Computed values

r2SCAN with a full core hole predicts that an O atom (of a hydroxyl; neighbours Ga at 1.87 Å (which has 4 O), Ga at 1.94 Å (5 O); H at 0.990 Å; 0.99 Å from the defect) at interstitial H (charge +1; as a hydroxyl; nearest metals Zn at 2.3 Å, Ga at 2.4 Å, Zn at 2.5 Å, Ga at 2.6 Å and Zn at 3.1 Å) in amorphous oxide with a metal composition of In:Ga:Zn = 1:1:4 (1 eV broadening, energy scale calibrated to ZnO's measured peak) (remark: not checked against measurements; a learned potential made the glass; includes a lasting rearrangement of the glass) has an absorption cross-section at the only O K-edge peak of 1.29 Mb.

DD-PBE0 on HSE06 geometries predicts that Si on P's site in zinc-blende InP (F-43m) (charge 0, spin 1/2, about Cs symmetry, nucleus: In with 4 P at 2.56 to 2.57 Å, 6.47 Å from the atom with the most spin, mean of 2 alike) (remark: sensitive to the k-mesh; the isotropic part lacks core polarization) has a Fermi contact hyperfine parameter a of ¹¹⁵In of -21.7 MHz and an anisotropic ¹¹⁵In hyperfine interaction constant b (A∥ = a + 2b) of 6.54 MHz.

DFT-r2SCAN gives Rh on Si's site in Ti5Si3 (P63/mcm) a local magnetic moment on Rh of 0 μ_B, an Ω_rel of 1.9 Å³, a minimum Rh-Ti distance of 2.62 angstrom and a minimum Rh-Si distance of 2.88 angstrom.

r2SCAN-D4/SMD//B3LYP-D4 predicts that B-N bond hydrolysis of B(NH2)2-NHB(NH2)2 (BN cluster model) in water (3 further explicit waters, in pure water, associative path) (remark: this method missed its lab check; in ωB97M-V/SMD it lies below a neighboring minimum, so is no barrier from that side) has a Gibbs free energy of the second transition state (H transfer) relative to the separated reactants at 25 °C of 27.8 kJ/mol and a relative Gibbs energy of the third transition state (hydrogen transfer, 25 °C, separated reactants = 0) of 29.2 kJ/mol.

r2SCAN on HSE06 geometries gives the Va_Zr–W_Hf center in ordered Hf0.5Zr0.5O2 (Pc) (polar orthorhombic phase, Hf and Zr in alternate (001) planes, charge -1, spin 1/2, about C1 symmetry, nucleus: W with 7 O at 1.82 to 2.38 Å, part of the defect, 4.86 Å from the atom with the most spin) (remark: this charge is never the stable one) a Voronoi atomic spin population ρ of 0.000 electrons.

r2SCAN+rVV10 gives Nb on Pb's site in galena (PbS) (Fm-3m) a Q_Bader(Nb), q = +3 of 2.03 e.

DFT-r2SCAN predicts that the Si_Zr–Ga_Zr center in monoclinic zirconium(IV) oxide (P21/c) (charge -1) (remark: such values missed their lab check) has an O 1s initial-state CLS (binding-energy scale, perfect-crystal reference) of one atom at a distance of 1.0 Å from the defect centre of 0.23 eV, an O 1s initial-state CLS (binding-energy scale, perfect-crystal reference) of one atom at a distance of 1.8 Å from the defect centre of -0.41 eV, an O 1s initial-state CLS (binding-energy scale, perfect-crystal reference) of one atom at a distance of 2.3 Å from the defect centre of -0.22 eV, an O 1s initial-state CLS (binding-energy scale, perfect-crystal reference) of one atom at a distance of 2.5 Å from the defect centre of 0.27 eV, an O 1s initial-state CLS (binding-energy scale, perfect-crystal reference) of one atom at a distance of 2.6 Å from the defect centre of -0.34 eV and an O 1s initial-state CLS (binding-energy scale, perfect-crystal reference) of one atom at a distance of 2.7 Å from the defect centre of -0.29 eV.

BEEF-vdW on rev-vdW-DF2 geometries predicts that an ordered monolayer of the carboxylic acid C8H8O2 (R-COOH → RCOO* + H*, R = benzyl, H* on a surface anion) on bare Cu2O(111) (remark: not checked against measurements; a non-stoichiometric surface may be more stable; a small difference, which magnifies errors; at one density or more, not every molecule is bonded to the surface; at one density or more, protons moved, so the layer isn't quite the equation's product; at one density or more, includes a rearrangement of the surface) has a ΔE per added molecule (3.23 → 4.84 molecules/nm², ΔE < 0 favorable) of -0.4 eV.